Computed values

- amorphous In-Zn oxide (In:Zn = 5:1), O atom (bonded to 3 In at 2.01 to 2.13 Å), defect-free, quenched sample 1: r²SCAN with semicore states (remark: such values missed their lab check; a learned potential made the glass) oxygen-17 quadrupolar coupling C_Q 5.76 MHz
- cubic C [Fd3̄m], arsenic at an interstitial site, defect charge +2, spin moment 1 μ_B, 1×10²⁰ defects per cm³, phonon-electron scattering not included: r²SCAN + T-matrix and Boltzmann transport (remark: this method missed its lab check on dopants that give free carriers; leaves out scattering by the defect's spin or reorientation) κ_lat(200 K) 648 W m-1 K-1, κ_lat(400 K) 338 W m-1 K-1, κ_lat(600 K) 309 W m-1 K-1
- Bi:Hf₀.₅Zr₀.₅O₂ in the antipolar Pbca phase, 18.8 cation% Bi, with compensating V_O on 4.69% of O sites, zero external stress, random alloy modelled by one Hf₁₃Zr₁₃Bi₆O₆₁ SQS: r2SCAN (remark: not checked against measurements) total energy relative to the ferroelectric orthorhombic phase (Pca21) 6.6 meV per formula unit
- gadolinium-doped wurtzite Ga₀.₇₅Sc₀.₂₅N (8.33% of cation sites), zero external stress, random alloy modelled by one Ga₃₂Sc₁₂Gd₄N₄₈ SQS: r²SCAN+rVV10 mean net Bader charge of Ga 1.63 e, mean net Bader charge of Gd 1.88 e, mean net Bader charge of Sc 1.89 e, mean net Bader charge of N -1.72 e
- α-cristobalite SiO₂(101) slab with single (Q3) silanols at a coverage of 4.9 nm⁻², C atom (in C6H21HfN3O4Ta; bonded to 3 H and N; one of 6 alike) of the adsorbed product of the step Ta-O-H* + Hf(NMe2)4 → Ta-O-Hf(NMe2)3* + HNMe2 (earlier: TaCl5 binds at O-H and loses Cl as HCl, then H2O replaces the grafted group's Cl with OH, releasing HCl (four times)), adsorption density 0.61 nm⁻²: PBEsol ΔSCF on r²SCAN+rVV10 geometries (remark: not checked against measurements; the product may have lower forms) C 1s core-level shift with respect to C bound to 3 H and N in gas-phase Hf(NMe2)4 -0.44 eV
- α-Al₂O₃, native oxygen interstitial, spin-polarized, total moment 1 μB at charge state -1 and 0 μB at charge state -2: DD-r²SCAN (remark: one charge is never the lowest (negative U); from an extrapolated curve; such barriers missed their lab check, and real ones can be far lower) classical h⁺ capture barrier (CCD curve crossing, q_initial = -2) 0.50 eV
- polar orthorhombic (Pca21) ZrO2 with Se on 6.25% of the anion sites, Zr₃₂O₆₀Se₄ supercell, zero stress: PBEsol direction-averaged clamped-strain static permittivity 29.9, static dielectric constant along the long a axis at fixed strain 26.1, strain-clamped static dielectric constant ε_bb 29.0, static k value along the polar c axis at fixed strain 34.8
- amorphous In-Ga-Zn oxide (In:Ga:Zn = 10:1:1), In atom (bonded to 6 O at 2.07 to 2.43 Å), defect-free, quenched sample 3: r²SCAN with semicore states (remark: such values missed their lab check, which had only other elements; a learned potential made the glass) ¹¹⁵In C_Q -207 MHz
- gaseous IrHCl3⁻, singlet, anion of: trichlorohydridoiridium: r²SCAN-D4//ωB97X-D3(BJ) relative electronic energy of the triplet (singlet = 0) 0.15 eV
- orthorhombic TiSi₂ [Fddd], zinc replacing titanium: r2SCAN Bader charge on Zn 0.27 e, μ(Zn) 0.0 μB, relaxation volume 2.2 Å^3, d_min(Zn-Si) 2.60 Å, d_min(Zn-Ti) 3.19 Å
- SiF₃* → SiF₂* + F* on Co/Si-terminated CoSi(100): harmonic transition-state theory on optB88-vdW//rev-vdW-DF2 (remark: the same calculation in rev-vdW-DF2 missed its lab check on barriers) log10(k_1/s⁻¹), forward step, T = 200 °C 5.3, log10(k_1/s⁻¹), forward step, T = 300 °C 6.5, log10(k_1/s⁻¹), forward step, T = 400 °C 7.4, log10 k_b (s⁻¹ per site, unit coverages) at 300 °C 10.8
- silicon at the coincidence-lattice interface of iridium (111) with the titanium-terminated (111) face of TiN, area per solute 1.02 nm², supercell with 16:13 surface cells, rotation angle 13.9°, in-plane strains in TiN of 0.8% and 0.8%: RPBE (remark: the same calculation in r2SCAN missed its lab check; an idealized interface, with no sites tried inside the TiN; the conductor would break within itself first) free-surface minus interface segregation energy per solute atom (Rice-Wang, negative = embrittling), with the solute on the Ir fracture surface -0.78 eV
- cubic CoSi₂ [Fm3̄m], boron replacing cobalt: r2SCAN Ω_rel (supercell size: 192 sites) -4.5 Å^3, distance from the point-defect atom to the closest silicon atom 2.29 Å, Q_Bader(B), defect atom -1.55 e
- wurtzite AlN with Zn on 18.8% of the cation sites and compensating vacancies on 6.25% of the N sites, zero external stress, random alloy modelled by one Al₃₉Zn₉N₄₅ SQS: PBEsol (remark: the same calculation in r2SCAN+rVV10 missed its lab check) thickness-mode electromechanical coupling coefficient kt² 7.4 %
- 180° domain wall on (100) in ferroelectric orthorhombic Pca2_1 Hf₀.₅Zr₀.₅O₂ with N substituted for O at the wall, unchanged tetragonal pattern, no offset of the polar layers, alternating (001) cation layers, defect of charge -1 at (0.25, 0.25, 0.25) in the nonpolar parent's unit cell, 4-coordinated O site, one defect per 51 Å² of domain wall: r²SCAN+rVV10 distance from N to its nearest bonded neighbour at the lowest-energy domain-wall site 2.07 Å, QTAIM (Bader) net charge of N at its lowest-energy position at the domain wall -1.72 e, d_min(N) in the preferred domain 2.08 Å, AIM charge of N (Bader partitioning) in the domain of lowest energy -1.70 e
- monoclinic InGaZnO₄ [P2/m], complex of aluminum replacing zinc and a zinc vacancy, Ga and Zn ordered in rows, charge 0, spin 1/2, about C1 symmetry, nucleus: O with 2 Ga at 1.87 to 2.17 Å and 2 Zn at 2.04 Å, 2.49 Å from the atom with the most spin: r²SCAN on HSE06 geometries (remark: this charge is never the stable one) ¹⁷O quadrupole coupling constant -3.08 MHz, spin density integrated over the atom's Voronoi cell 0.112 electrons